First-principles data

Compound	Symmetry	Case	Functional	Remark	Result
Ni₃B (trinickel boride)	I4̄, tetragonal	(100) surface plane, 8.3 Å film	PBEsol	-	near-Fermi-level density of states (DOS, window half-width ≈ 0.2 eV) 0.879 states/eV per atom
Mo1 Se4 V1	Pm, monoclinic	isolated sheet, 1 layer	LDA	-	near-Fermi-level density of states (DOS, window half-width ≈ 0.2 eV) 0.663 states/eV per atom
Pt7 Rh2	P3̄1m, trigonal	(101̄0) surface plane, 16.5 Å film	r2SCAN	-	near-Fermi-level density of states (DOS, window half-width ≈ 0.2 eV) 1.804 states/eV per atom
Ag8 Al1	I4/mmm, tetragonal	(001) surface plane, 8.1 Å film	SG4	doubtful: the k-mesh, or the interpolation on it, may be too coarse	near-Fermi-level density of states (DOS, window half-width ≈ 0.2 eV) 0.377 states/eV per atom
Hf2CuGe2	C2/m	(100) surface, 8.9 Å film	r²SCAN+SOC	-	near-Fermi-level density of states (DOS, window half-width ≈ 0.2 eV) 0.540 states/eV per atom
Cu1 Ti3 Zn2	P4/mmm, tetragonal	(110) surface plane, 7.8 Å film	r2SCAN	-	near-Fermi-level density of states (DOS, window half-width ≈ 0.2 eV) 1.222 states/eV per atom
F6 In1 Zn1	R3̄, rhombohedral	(112̄0) surface plane, 10.5 Å film	mTASK	-	near-Fermi-level density of states (DOS, window half-width ≈ 0.2 eV) 0.708 states/eV per atom
Eu1 Ir1 Sn2	Cmcm, orthorhombic	-	HISS	-	near-Fermi-level density of states (DOS, window half-width ≈ 0.2 eV) 0.291 states/eV per atom; DOS spin polarization near EF -5.20 %; largest atomic spin magnetic moment 6.953 Bohr magnetons